Simulation summary

a-HfO₂ with a surface OH coverage of 6.7 per nm², tetrakis(dimethylamido)hafnium adsorbed on a full inhibitor layer of CF3COOH (bound by CF3COOH + OH* → C2O2F3* + H2O; 4.2 per nm²), 1.19 nm² cell by transition-state theory on r2SCAN+rVV10 (remark: not checked against measurements; one patch of a glass that a learned potential made; with estimated vibrations) => log10 of the prefactor of molecular desorption in s⁻¹ (250 °C) 19.1
hydroxylated α-cristobalite SiO₂(101) with 4.9 single silanols per nm², reaction O-SiH2(NHtBu)* + NH3 → O-SiH2(NH2)* + tBuNH2 (co-reactant's ligand exchange; following O-H* + SiH2(NHtBu)2 → O-SiH2(NHtBu)* + tBuNH2; the grafted Si is bonded to one O of the surface), 1.63 nm² cell by RPBE//r2SCAN+rVV10 (remark: r2SCAN+rVV10 missed its lab check on barriers; a higher saddle may lie on the way; a lower path may exist; the by-product is still bonded) => reverse barrier (from the adsorbed products) 0.30 eV
CH3CN adsorbed on Ni/Si-terminated NiSi(010) (axes b < a < c) by RPBE//rev-vdW-DF2 (remark: the same calculation in rev-vdW-DF2 missed its lab check on binding energies) => harmonic free energy of adsorption at 10 Pa (200 °C) 0.27 eV, harmonic free energy of adsorption at 10 Pa (300 °C) 0.52 eV, harmonic free energy of adsorption at 10 Pa (400 °C) 0.77 eV
4H-SiC (P63mc), S on Si's site, on the quasi-cubic site of Si, net spin 1 μB at charge -1 and 0 μB at charge -2 by HISS => mass-weighted displacement ΔQ between the charge states (-1/-2) 1.01 amu^½ Å, largest displacement of an atom between the charge states (-1/-2) 0.20 Å
amorphous In-Ga-O with In:Ga = 3:1, O atom (bonded to 2 In and 1 Ga; 3.83 Å from the defect) at an O vacancy holding one H (charge +1; as H on metal; the missing O was bonded to 3 In and 1 Ga; nearest metals Ga at 1.8 Å, In at 2.3 Å, In at 2.4 Å, In at 2.8 Å and In at 3.7 Å) by r²SCAN (remark: not checked against measurements; a learned potential made the glass; without the cell's charged background, about 0.2 eV higher per unit of positive charge; with the core hole its sign may differ) => initial-state O 1s binding-energy shift (relative to its element's mean in the defect-free film) 0.40 eV, initial-state O 1s binding-energy shift (relative to the same atom without the defect) -0.04 eV
reaction Mo(CH2CHCHCH2)3(g) + 16/3 O3(g) → Mo(s) + CH2CHCHCH2(g) + 8 CO2(g) + 6 H2(g) by ωB97M-V with measured sublimation enthalpies (remark: this method missed its lab check) => reaction enthalpy at 298 K -44.87 eV
O₂⁻ formation through loss of neutral CH₃ in DEA to gaseous CH₃OO, parent molecule: methylperoxyl radical by ωB97M-V//ωB97X-D3(BJ) (remark: not checked against measurements) => thermochemical threshold energy at 0 K 0.96 eV
Co(CO)₃(NO) adsorbed on the clean α-Al₂O₃(0001) surface, coverage 0.73 per nm², intact by r2SCAN+rVV10 (remark: a bond of the surface opens) => deformation energy of the surface 3.29 eV, deformation energy of the adsorbate 2.36 eV, interaction energy of the deformed adsorbate and surface -6.92 eV, nonlocal dispersion term of the adsorption energy -0.42 eV
cyclo[C(CH2CH3)CH2CHCHCHCH] adsorbed on Ru(0001) by rev-vdW-DF2 => net Bader charge on the adsorbate -0.41 e, work function change on adsorption (one adsorbate per 1.02 nm²) -1.15 eV, highest harmonic wavenumber of the adsorbate 3052 cm-1
molybdenum cobalt boride (Mo₂CoB₂) (Immm) by PBEsol (remark: not checked against measurements) => ballistic conductance per area (across the (001) plane) 0.585 ×10¹⁵ S/m², ballistic conductance per area (across the (100) plane) 0.717 ×10¹⁵ S/m², ballistic conductance per area (across the (010) plane) 0.798 ×10¹⁵ S/m², ballistic conductance per area (across the (110) plane) 0.739 ×10¹⁵ S/m², ballistic conductance per area (across the (101) plane) 0.702 ×10¹⁵ S/m², ballistic conductance per area (across the (011) plane) 0.750 ×10¹⁵ S/m²
Cl loss from SiHCl₂* to give SiHCl* and Cl* on the Si-terminated (210) facet of HfSi (axis convention b < c < a) by harmonic transition-state theory on r2SCAN+rVV10//rev-vdW-DF2 (remark: the same calculation in rev-vdW-DF2 missed its lab check on barriers) => log10 of the forward rate constant in s⁻¹ (200 °C) 11.3, log10 of the forward rate constant in s⁻¹ (300 °C) 11.6, log10 of the forward rate constant in s⁻¹ (400 °C) 11.8, log10 of the backward rate constant in s⁻¹ (300 °C, per site at unit coverages) 8.2
bond scission of adsorbed Si₂H₆ that gives SiH₃SiH₂* and H* on copper (111) by RPBE//rev-vdW-DF2 (remark: it probably has a faster way to split) => energy of the transition state relative to the gas-phase reactant 0.21 eV
underdense amorphous InGaZnO₄ of density 5.24 g/cm³, O atom (bonded to 2 In and 2 Ga; 3.19 Å from the defect) at an O vacancy (charge +2; the missing O was bonded to 2 In and 2 Zn; nearest metals Zn at 2.3 Å, Zn at 3.1 Å, In at 3.1 Å and In at 3.2 Å) by LAK on r2SCAN geometries (remark: such values missed their lab check; a learned potential made the glass) => quadrupole coupling C_Q of ¹⁷O 2.43 MHz
single chromium adatom on suspended monolayer MoS₂ (1H polytype) without defects by HSE06+rVV10 on r2SCAN+rVV10 geometries (remark: the same calculation in r2SCAN+rVV10 missed its lab check) => binding energy (at its deepest site, against the free atom, positive if bound) 1.21 eV, energy relative to the free atom (at the transition state for passing through) 2.40 eV
polar orthorhombic (Pca21) HfO2 with Ba on 9.38% of the cation sites and compensating vacancies on 4.69% of the O sites, stress-free, one quasi-random Hf29Ba3O61 cell by HSE06 (remark: not checked against measurements; a more distorted form of the stress-free polar phase is lower) => lattice constant a 5.299 Å, lattice constant b 5.076 Å, lattice constant c 5.158 Å
polar orthorhombic (Pca21) HfO2 with La on 3.12% of the cation sites and F on 1.56% of the anion sites, stress-free, one quasi-random Hf31LaO63F cell, single domain, axis 1 the long one and 3 along the polarization as counted from fluorite by r²SCAN (remark: not checked against measurements) => elastic constant C11 372 GPa, elastic constant C22 404 GPa, elastic constant C33 393 GPa, elastic constant C23 133 GPa, elastic constant C13 109 GPa, elastic constant C12 145 GPa